| Compound | Space group | Case | Theory | Remark | Result | measured |
|---|---|---|---|---|---|---|
| Co-Ag-Cu compound Co₂Ag₂Cu | R3m | - | DFT-r2SCAN | - | magnetic moment per atom 0.8 μ_B/atom | - |
| MnNiS₂O₈ | P-3m1 | - | DFT-PBEsol | - | magnetic moment per atom 0.6 μ_B/atom | - |
| L12 TiCo3 | Pm-3m | +1.5% uniaxial strain along [111], other dimensions held | DFT-r2SCAN | doubtful | calculated energy gap 0.0 eV | - |
| CoPtNiSi₃ (cobalt platinum nickel silicide) | Pmm2 | - | DFT-HSE06 | doubtful: it includes the strain energy of another functional's geometry | formation energy from the elements -0.3 eV per atom | - |
| TiP-type HfAs | P63/mmc | +3% biaxial strain in the (0001) plane, other dimensions held | DFT-r2SCAN | - | reflectance at 589 nm 49.33 %; real refractive index (589 nm) 2.574; extinction coefficient κ (λ = 589 nm) 2.747; real refractive index (193 nm) 1.874; extinction coefficient κ (λ = 193 nm) 2.332 | - |
| cinnabar-type HgSe | P3221 | on the lattice of HgS | rev-vdW-DF2 | - | calculated E_g (direct) 0.597 eV | unstrained HgSe (F-43m): band gap = 0.0 eV (zero-gap material) |
| Co-Ir-Zn compound CoIr₂Zn | P4mm | - | DFT-r2SCAN | doubtful; without LO-TO splitting | ω_max(Γ) 249 cm^-1 | - |
| scheelite-type LuVO4 | I41/a | - | DFT-r2SCAN | - | optical absorption threshold at 10 per micron 3.451 eV; reflectance at 589 nm 18.36 %; real refractive index (589 nm) 2.499; extinction coefficient κ (λ = 589 nm) 0.000; real refractive index (193 nm) 2.135 | - |